{"formula": "monoclinic barium antimonide (BaSb3)", "sg": "P21/c, monoclinic", "xc": "DFT (r2SCAN)", "mean distance between the Sb site and its first-shell neighbors [Å]": 2.852}
{"formula": "monoclinic In3Al2Sb3As2", "sg": "Cm, monoclinic", "xc": "DFT (r2SCAN)", "remark": "doubtful: the result may have an error that comes from the set-up or the analysis", "mean distance between the Sb site and its first-shell neighbors [Å]": 2.726}
{"formula": "monoclinic Ga3BN2Sb2", "sg": "Pm, monoclinic", "xc": "DFT-PBEsol", "mean distance between the Sb site and its first-shell neighbors [Å]": 2.968}